Calculations on the reaction Ru(tmm)(CO)3 → Ru(tmm)(CO)2* + CO* (Ru(tmm)(CO)3 = tricarbonyl(trimethylenemethane)ruthenium) at a full inhibitor layer of 1-hexyne (bound by BuCCH → C6H9* + ½ H2; 6.3 per nm²) on bare (0001) face of ruthenium (1.57 nm² cell, gas at 10 Pa) with transition-state theory on rev-vdW-DF2//r2SCAN+rVV10 (remark: not checked against measurements; from a constrained structure, not a true saddle; with estimated vibrations) yield an Arrhenius activation energy Ea with the adsorbed state as initial state, T = 250 °C of 8.12 eV, a decadic logarithm of the rate coefficient in s⁻¹ for reaction out of the adsorbed state at 250 °C of -65.8 and a base-10 logarithm of the reactive sticking coefficient, 250 °C of -81.4.
Calculations on the reaction O-H* + MoCl5 → O-MoCl4* + HCl on 4H-SiC(0001), with one OH on each top Si atom (0.98 nm² cell, gas at 10 Pa) with transition-state theory on r2SCAN+rVV10 (remark: this method missed its lab check on sticking probabilities; a higher saddle may lie on the way; on the hexagonally stacked one of this polytype's two terraces) yield an Arrhenius activation energy Ea with the adsorbed state as initial state, T = 250 °C of 0.60 eV, a base-10 logarithm of the Arrhenius A factor for reaction from the adsorbed precursor state in s⁻¹ at 250 °C of 10.5, a decadic logarithm of the rate coefficient in s⁻¹ for reaction out of the adsorbed state at 250 °C of 4.7, a log kb (base 10, backward reaction, s⁻¹) at 250 °C of 3.6 and a base-10 logarithm of the reactive sticking coefficient, 250 °C of -8.4.
Calculations on the reaction HfCp(NMe2)3 → C11H22HfN3* + H* (by C-H scission; HfCp(NMe2)3 = (cyclopentadienyl)tris(dimethylamido)hafnium) at a full inhibitor layer of N,N-dimethylaniline (bound by PhNMe2 → C8H10N* + ½ H2; 2.0 per nm²) on bare (110) face of tungsten (1.48 nm² cell, gas at 10 Pa) with transition-state theory on optB88-vdW//r2SCAN+rVV10 (remark: not checked against measurements; with estimated vibrations) yield an Arrhenius activation energy Ea with the adsorbed state as initial state, T = 250 °C of 1.55 eV, a decadic logarithm of the rate coefficient in s⁻¹ for reaction out of the adsorbed state at 250 °C of -6.7 and a base-10 logarithm of the reactive sticking coefficient, 250 °C of -16.3.
Calculations on the reaction MoO2Cl2 → MoO2Cl* + Cl* at a full inhibitor layer of 1-hexyne (bound by BuCCH → C6H9* + ½ H2; 5.6 per nm²) on pristine TiN(100) (1.78 nm² cell, gas at 10 Pa) with transition-state theory on rev-vdW-DF2//r2SCAN+rVV10 (remark: not checked against measurements; from a constrained structure, not a true saddle; the top may be a constrained point on the way into the layer; with estimated vibrations) yield an Arrhenius activation energy Ea with the adsorbed state as initial state, T = 400 °C of 0.80 eV, a decadic logarithm of the rate coefficient in s⁻¹ for reaction out of the adsorbed state at 400 °C of 6.2, a log kb (base 10, backward reaction, s⁻¹) at 400 °C of -5.6 and a base-10 logarithm of the reactive sticking coefficient, 400 °C of -8.0.
Calculations on the reaction Ru(tmm)(CO)3 → Ru(tmm)(CO)2* + CO (Ru(tmm)(CO)3 = tricarbonyl(trimethylenemethane)ruthenium) at a full inhibitor layer of benzotriazole (bound by benzotriazole + NH2* → C6H4N3* + NH3; 3.4 per nm²), less one molecule per cell, on non-crystalline Si3N4 with 4.3 surface NH2 and 4.3 surface NH per square nanometer (1.16 nm² cell, gas at 10 Pa) with transition-state theory on ωB97M-V//r2SCAN+rVV10 (remark: not checked against measurements; an unconfirmed saddle; its edge-sharing tetrahedra may be unusually reactive; one patch of a glass that a learned potential made; the slab has a lower form; with estimated vibrations) yield an Arrhenius activation energy Ea with the adsorbed state as initial state, T = 250 °C of 1.63 eV, a decadic logarithm of the rate coefficient in s⁻¹ for reaction out of the adsorbed state at 250 °C of -2.2, a log kb (base 10, backward reaction, s⁻¹) at 250 °C of 5.6 and a base-10 logarithm of the reactive sticking coefficient, 250 °C of -13.0.
With transition-state theory on ωB97M-V//r2SCAN+rVV10, we obtain for the reaction [C2H5O]* + Ru(tmm)(CO)3 → [C2H5O]Ru(tmm)(CO)2* + CO (Ru(tmm)(CO)3 = tricarbonyl(trimethylenemethane)ruthenium) at a full inhibitor layer of ethanol (bound by EtOH + OH* → C2H5O* + H2O; 5.4 per nm²), less one molecule per cell, on amorphous Al2O3 with 7.2×10¹⁴ OH/cm² (1.11 nm² cell, gas at 10 Pa) (remark: not checked against measurements; a spectator ligand has slipped on or left its metal; from a constrained structure, not a true saddle; one patch of a glass that a learned potential made; the slab has a lower form; the true top may be higher; with estimated vibrations) an Arrhenius activation energy Ea with the adsorbed state as initial state, T = 250 °C of 2.28 eV, a decadic logarithm of the rate coefficient in s⁻¹ for reaction out of the adsorbed state at 250 °C of -8.9 and a base-10 logarithm of the reactive sticking coefficient, 250 °C of -19.8.
With transition-state theory on rev-vdW-DF2//r2SCAN+rVV10, we obtain for the reaction O-H* + Ru(tmm)(CO)3 → O-Ru(CO)3(tmm·H)* (Ru(tmm)(CO)3 = tricarbonyl(trimethylenemethane)ruthenium) at a full inhibitor layer of bis(dimethylamino)dimethylsilane (bound by SiMe2(NMe2)2 + H* → SiC4H12N* + C2H7N; 3.1 per nm²), less one molecule per cell, on amorphous Ta2O5 with 4.7×10¹⁴ OH/cm² (1.27 nm² cell, gas at 10 Pa) (remark: not checked against measurements; from a constrained structure, not a true saddle; one patch of a glass that a learned potential made; the slab has a lower form; with estimated vibrations) an Arrhenius activation energy Ea with the adsorbed state as initial state, T = 250 °C of 1.00 eV, a decadic logarithm of the rate coefficient in s⁻¹ for reaction out of the adsorbed state at 250 °C of 3.3, a log kb (base 10, backward reaction, s⁻¹) at 250 °C of 7.8 and a log10(r_fwd / s⁻¹) per site at 250 °C, reverse reaction neglected of -7.2.
With transition-state theory on HSE06-D3(BJ)//r2SCAN+rVV10, we obtain for the reaction O-H* + HfCl4 → O-HfCl3* + HCl at a full inhibitor layer of 3-hexyne (bound by hexyne + H* → C6H11*; 2.5 per nm²) on amorphous HfO2 with 6.7×10¹⁴ OH/cm² (1.19 nm² cell, gas at 10 Pa) (remark: not checked against measurements; includes a rearrangement of the surface; one patch of a glass that a learned potential made; with estimated vibrations) an Arrhenius activation energy Ea with the adsorbed state as initial state, T = 250 °C of 1.18 eV, a decadic logarithm of the rate coefficient in s⁻¹ for reaction out of the adsorbed state at 250 °C of 1.8, a log kb (base 10, backward reaction, s⁻¹) at 250 °C of 10.6 and a base-10 logarithm of the reactive sticking coefficient, 250 °C of -0.7.
Calculations on the reaction Hf(NMe2)4 → Hf(NMe2)3* + NMe2* (Hf(NMe2)4 = tetrakis(dimethylamido)hafnium) at a full inhibitor layer of aniline (bound by aniline → C6H6N* + ½ H2; 2.0 per nm²), less one molecule per cell, on bare (0001) face of cobalt (1.47 nm² cell, gas at 10 Pa) with transition-state theory on r2SCAN+rVV10 (remark: not checked against measurements; from a constrained structure, not a true saddle; the top may be a constrained point on the way into the layer; with estimated vibrations) yield an Arrhenius activation energy Ea with the adsorbed state as initial state, T = 250 °C of 0.08 eV, a base-10 logarithm of the Arrhenius A factor for reaction from the adsorbed precursor state in s⁻¹ at 250 °C of 12.1, a decadic logarithm of the rate coefficient in s⁻¹ for reaction out of the adsorbed state at 250 °C of 11.3, a log kb (base 10, backward reaction, s⁻¹) at 250 °C of 7.4 and a log10(r_fwd / s⁻¹) per site at 250 °C, reverse reaction neglected of 4.1.
Calculations on the reaction O-H* + BuCCH → O-(BuCCH·H)* (BuCCH = 1-hexyne) on methylated amorphous SiO2 (a model of SiOCH), with 2.8 Si-CH3 and 1.4 OH per nm² (1.45 nm² cell, gas at 10 Pa) with transition-state theory on HSE06-D3(BJ)//r2SCAN+rVV10 (remark: r2SCAN+rVV10 missed its lab check on sticking probabilities; one patch of a glass that a learned potential made; the slab may have a lower form) yield an Arrhenius activation energy Ea with the adsorbed state as initial state, T = 250 °C of 2.07 eV, a decadic logarithm of the rate coefficient in s⁻¹ for reaction out of the adsorbed state at 250 °C of -7.9, a log kb (base 10, backward reaction, s⁻¹) at 250 °C of -15.9 and a base-10 logarithm of the reactive sticking coefficient, 250 °C of -17.8.
Calculations on the reaction Mo(NtBu)2(NMe2)2 → Mo(NtBu)2(NMe2)* + NMe2* (Mo(NtBu)2(NMe2)2 = bis(tert-butylimido)bis(dimethylamido)molybdenum) at a full inhibitor layer of butylphosphonic acid (bound by BuPO3H2 → PC4H10O3* + ½ H2; 5.9 per nm²) on bare (110) face of molybdenum (1.54 nm² cell, gas at 10 Pa) with transition-state theory on r2SCAN+rVV10 (remark: not checked against measurements; a structure isn't fully relaxed; a surface atom is drawn up, over an unknown barrier; an inhibitor lifts off the surface, over an unknown barrier; from a constrained structure, not a true saddle; includes a rearrangement of the surface; its electronic state is in doubt; the inhibitors move aside, over an unknown barrier; with estimated vibrations) yield an Arrhenius activation energy Ea with the adsorbed state as initial state, T = 250 °C of 4.84 eV, a base-10 logarithm of the Arrhenius A factor for reaction from the adsorbed precursor state in s⁻¹ at 250 °C of 8.5, a decadic logarithm of the rate coefficient in s⁻¹ for reaction out of the adsorbed state at 250 °C of -38.2 and a base-10 logarithm of the reactive sticking coefficient, 250 °C of -53.0.
Calculations on the reaction [C4H10N]* + HfCp(NMe2)3 → NMe2* + [C4H10N]Hf(C5H5)(NMe2)2 (HfCp(NMe2)3 = (cyclopentadienyl)tris(dimethylamido)hafnium) at a full inhibitor layer of butylamine (bound by BuNH2 → C4H10N* + ½ H2; 6.1 per nm²) on bare Cu(111) (1.48 nm² cell, gas at 10 Pa) with transition-state theory on r2SCAN+rVV10 (remark: not checked against measurements; a surface atom is drawn up, over an unknown barrier; an inhibitor lifts off the surface, over an unknown barrier; from a constrained structure, not a true saddle; with estimated vibrations) yield an Arrhenius activation energy Ea with the adsorbed state as initial state, T = 250 °C of 3.12 eV, a base-10 logarithm of the Arrhenius A factor for reaction from the adsorbed precursor state in s⁻¹ at 250 °C of 12.7, a decadic logarithm of the rate coefficient in s⁻¹ for reaction out of the adsorbed state at 250 °C of -17.3 and a base-10 logarithm of the reactive sticking coefficient, 250 °C of -32.9.